DFT results

compound & symmetry & system & theory & remark & result & experiment \\
\hline
hexagonal ReB$_2$ & - & at 8 gigapascals & GGA-PBEsol & - & ab-plane electron-phonon resistivity at 300 K 11.07 micro-ohm cm; phonon resistivity ρ$_{ph}$ parallel to c at T = 300 K 2.581 micro-ohm cm; λ$_{ep}$ 0.214; electron mean free path λ (300 K) 19.50 nm & - \\
PtAu & P4/mmm & - & r2SCAN meta-GGA & - & compression modulus 207 GPa & - \\
Ga2AsN & P-4m2 & - & PET-OMAD-S (machine-learned potential) & - & compression modulus 104 GPa & - \\
β-HgS & F$\bar{4}$3m, #216 & - & GGA-PBEsol & - & polycrystalline Poisson's ratio ν (Hill average) 0.378; polycrystalline longitudinal elastic wave velocity v$_l$ 3.283 km/s; transverse acoustic velocity v$_T$ in polycrystalline form 1.453 km/s; Θ$_D$ (elastic) 165.8 K & HgS (cinnabar, P3121): longitudinal speed of sound 2.4 km/s, transverse speed of sound 1.27 km/s; HgS (phase not stated): Debye temperature 152 K (calorimetric, extrapolated to 0 K) \\
NaCl-type SrSe & - & uniaxially strained by +0.75% along [001] & HSE06 hybrid DFT & - & calculated minimum direct energy gap 3.677 eV & unstrained SrSe (NaCl type, Fm-3m): smallest direct gap 4.47 eV (single crystal, 2 K, direct gap at X point) \\
LiPd2Sn & Fm-3m & on the lattice of ScPd2Sn & GGA-PBEsol & - & N(E) within ~0.2 eV of E$_F$ 0.445 states/eV per atom; Fermi velocity averaged over the Fermi surface 7.984 10⁵ m/s & - \\
MgAgAs-type LuNiSb & - & - & DFT-LDA & doubtful: the gap is so narrow that the bands may be inverted & electron effective mass 0.67 m₀ & - \\
AgZn & Fd$\bar{3}$m, #227 & - & DFT-LDA & - & N(E) within ~0.2 eV of E$_F$ 0.239 states/eV per atom; Fermi velocity averaged over the Fermi surface 14.32 10⁵ m/s & - \\
Ti$_2$HfC$_3$ & I4/mmm, #139 & - & PET-OMAD-S (machine-learned potential) & - & average volume per atom 10.8 A^3/atom & - \\
Cs$_2$NaVCl$_6$ & Fm$\bar{3}$m, #225 & - & GGA-PBEsol & - & net magnetization 0.20 μB/atom & - \\
Ba2N & R-3m & - & GGA-PBEsol & without LO-TO splitting & top zone-centre optical mode 320 cm-1 & - \\
ScYGaN$_3$ & P3m1, #156 & - & r2SCAN meta-GGA & - & average volume per atom 11.8 A^3/atom & - \\